At the r2SCAN level, monoclinic LaNbO4 shows a formation energy of -3.5 eV per atom.
According to HSE06@PBE, LiBC (space group P63/mmc, #194) (-0.5% strain applied along the [1-100] axis) has a calculated direct band gap of 1.954 eV.
At the PET-OMAD-S (machine-learned potential) level, MoTi2N3 (space group I4/mmm, #139) shows an elastic modulus C44 of 77.59 GPa, a Poisson's ratio (Voigt–Reuss–Hill average) of 0.309, an aggregate compressional wave velocity VP of 7.978 km/s, an isotropic aggregate VS of 4.191 km/s and a θD from the mean sound velocity of 658.7 K.
According to PBEsol, ordered AlP0.25As0.75 (space group R3m, #160) has a me* of 0.32 m0.